Calculated properties

## Rb4CuBiBr3 in P-6m2, No. 187
PBE results
calculated energy gap: 0.00 eV

## Au2BiAsO8 in C2, No. 5
HSE06@PBE results
calculated energy gap: 2.45 eV

## Ge3Si3N8 in C2
HSE06@PBE results
calculated energy gap: 4.08 eV

## cuprous nitride in Pm-3m, No. 221, -3.6% strain along the [001] axis, no transverse cell relaxation
HSE06 results
calculated energy gap: 0.70 eV
experiment: unstrained Cu3N (anti-ReO3, Pm-3m): optical gap = 1.92 eV (UV-vis absorption)

## Ni2AlAs in Pmc21, No. 26, biaxial ε∥ = +3%, (100) plane
PBEsol results
calculated energy gap: 0.00 eV

## Sc2InGaO6 in R3, No. 146, under uniaxial strain of +1.5% in the [1-100] direction
PBEsol results
calculated energy gap: 3.22 eV

## WSnSe4 in Pmn21, No. 31
PBEsol results
calculated energy gap: 0.00 eV

## BIn2N3 in P3m1, No. 156
PBEsol results
calculated energy gap: 0.32 eV

## Mg2TiSiO6 in R3, -3% uniaxial strain along [1-100]
LDA results
calculated energy gap: 3.31 eV

## InBNP in P3m1
HSE06 results
calculated energy gap: 0.72 eV

## InGa2Al2P5 in Imm2, No. 44
LDA results
calculated energy gap: 1.32 eV

## In2PAs in P3m1, No. 156
HSE06@PBE results
calculated energy gap: 0.75 eV